Computed values

Cu4Ag4PO5 in #5, close dopant pair by DFT (PBEsol) (remark: doubtful: the reference from which the result counts may be unsound) → pairwise interaction energy ΔE_int (positive = repulsive) -0.873 eV
Ga11GeSe6S6 in #143, dopant pair: middle by r²SCAN+D3(BJ) → pairwise interaction energy ΔE_int (positive = repulsive) -1.004 eV
Mg7ReC12 in C2/m, close pair by MS1 (remark: doubtful: it includes the strain energy of another functional's geometry) → pairwise interaction energy ΔE_int (positive = repulsive) -0.994 eV
Ta7BiGa4C4 in Cm, close pair by SevenNet-l3i5 (machine-learned potential) → pairwise interaction energy ΔE_int (positive = repulsive) -1.207 eV
Ca3Ti5SbO12 in Cm, middle pair by HSE06 hybrid DFT (remark: doubtful: it includes the strain energy of another functional's geometry) → pairwise interaction energy ΔE_int (positive = repulsive) 0.390 eV
In4Ca2O7N in #8, close dopant pair by SOGGA11 (remark: doubtful: it includes the strain energy of another functional's geometry) → pairwise interaction energy ΔE_int (positive = repulsive) -1.532 eV
MoNb5Ta2AsP7 in #8, close dopant pair by SCAN+rVV10 (remark: doubtful: it includes the strain energy of another functional's geometry) → pairwise interaction energy ΔE_int (positive = repulsive) 0.079 eV
Cu7GaPt8 in #12, close dopant pair by r2SCAN meta-GGA (remark: doubtful) → pairwise interaction energy ΔE_int (positive = repulsive) 0.069 eV